1. half-Heusler CaAuBi: PET-OMAD-S (machine-learned potential) energy of formation -0.74 eV per atom
2. rhombohedral intermetallic Fe<sub>3</sub>Ir [R-3m], neutral Va<sub>Fe</sub> defect, Fe-rich limit, 32-atom supercell: MACE-MPA-0 (machine-learned potential) defect formation energy 1.76 eV
3. La2Cu6P3 [P-62m], (10-10) surface, 18.5 Å film: DFT (PBEsol) work function 2.84 eV
4. cubic CaSiO3 perovskite [Pm-3m], Ir substituting for Ca, 1 in 7: r2SCAN meta-GGA net spin moment of the cell 3.001 μB, largest spin moment on one atom 2.463 μB
5. orthorhombic RuCo<sub>2</sub>Ni<sub>2</sub>RhAl<sub>6</sub> [Pmm2]: MACE-MPA-0 (machine-learned potential) transverse speed of sound in a polycrystal 3.805 km/s, elastic Debye temperature 544.6 K
6. monoclinic ZnTiSiO<sub>5</sub> [Cc], Al<sub>Si</sub> defect, 1-in-4 replacement: HSE06 hybrid DFT calculated widest gap near the Fermi level 2.344 eV, calculated gap between filled and empty levels 2.326 eV, net spin moment of the cell 1 μB, largest spin moment on one atom 0.797 μB
7. monoclinic MoVS<sub>2</sub>Se<sub>2</sub> [Pm], neutral S<sub>Mo</sub> defect (next to 4 S and 2 Se), 24-atom supercell, elemental reference states: r2SCAN meta-GGA (remark: doubtful: it includes the strain energy of another functional's geometry) defect formation energy 5.97 eV
8. orthorhombic cobalt chromium iron oxide CoCrFeO<sub>4</sub> [Imma], neutral Co<sub>Cr</sub> defect, 28-atom supercell: DFT (PBEsol) (remark: not the ground state) density of states within about 0.4 eV of the Fermi level 0.588 states/eV per atom, spin polarisation near the Fermi level -51.31 %, net spin moment of the cell 25 μB, largest spin moment on one atom 3.298 μB
9. rhombohedral Sr<sub>2</sub>AsI (11-20) [R-3m], film thickness 18.2 Å: HSE06 hybrid DFT mean distance to the nearest neighbour 3.141 Å, distance between the film's outermost nuclei 16.11 Å, shortest distance between two atoms 2.952 Å
10. tetragonal intermetallic MgTiIrPt (100) [I-4m2], film thickness 4.1 Å: r²SCAN+SOC density of states within about 0.2 eV of the Fermi level 0.646 states/eV per atom
11. hexagonal intermetallic V<sub>2</sub>Ru<sub>3</sub>Ir<sub>3</sub> [P-6m2], Pt<sub>Ir</sub> defect, 1-in-9 replacement: r2SCAN meta-GGA density of states within about 0.4 eV of the Fermi level 0.978 states/eV per atom
12. orthorhombic Ti<sub>5</sub>NbC<sub>2</sub>As<sub>2</sub> [Amm2]: r2SCAN meta-GGA mean distance from Ti to its 2 nearest neighbours 2.151 Å
13. rhombohedral LaYPS [R3m], Se<sub>S</sub> defect, 1-in-7 replacement: HSE06 hybrid DFT density of states within about 0.4 eV of the Fermi level 0.301 states/eV per atom
14. monoclinic Ga<sub>2</sub>Al<sub>6</sub>As<sub>5</sub>Sb<sub>3</sub> [Cm], neutral Sb<sub>As</sub> defect (site 3 of 5), 48-atom supercell, elemental reference states: vdW-DF3-opt1 (remark: doubtful: it includes the strain energy of another functional's geometry) defect formation energy 0.62 eV
15. BaSbSe2F [P21/c], sheet, 1 layer: rVV10 calculated smallest direct gap 1.111 eV
16. tetragonal intermetallic ZrRu<sub>2</sub>Sn [P4/mmm], neutral Ru<sub>Sn</sub> defect, 32-atom supercell, elemental reference states: r²SCAN+SOC defect formation energy 2.21 eV
17. monoclinic Cs<sub>5</sub>F<sub>4</sub>Cl [C2/m], neutral H<sub>i</sub> defect, 30-atom supercell: r2SCAN meta-GGA largest spin moment on one atom 0.036 μB
18. Hf2VS4Te2 [C2/m]: r²SCAN+D3(BJ) net moment 0.17 μB per atom
19. orthorhombic intermetallic Ca<sub>6</sub>Zn<sub>5</sub>Ga (010) [Cmmm], film thickness 22.9 Å: HISS (remark: doubtful: it includes the strain energy of another functional's geometry) surface energy 0.69 J/m²
20. rhombohedral Cd<sub>7</sub>ZnS<sub>7</sub>Te [R3m], In<sub>Cd</sub> defect (site 4 of 7), 1-in-21 replacement: HSE06 hybrid DFT calculated widest gap near the Fermi level 0.501 eV, calculated gap between filled and empty levels 0.000 eV
21. Ti2TaZn6 [P6/mmm], (10-10) surface, 18.9 Å film: HSEsol work function 4.66 eV
22. orthorhombic barium copper oxide Ba<sub>2</sub>CuO<sub>3</sub> [Immm], P<sub>O</sub> defect (next to 1 Cu), 1-in-15 replacement: DFT (PBEsol) density of states within about 0.4 eV of the Fermi level 0.229 states/eV per atom
23. trigonal intermetallic Ni<sub>2</sub>AuCuSn<sub>4</sub> [P-3m1]: GAM (remark: doubtful: it includes the strain energy of another functional's geometry) energy of formation 0.00 eV per atom
24. AgBS2, (100) film, about 13 Å thick (on the ordered crystal's own axes), with O for the outermost S: r2SCAN meta-GGA electron affinity 4.13 eV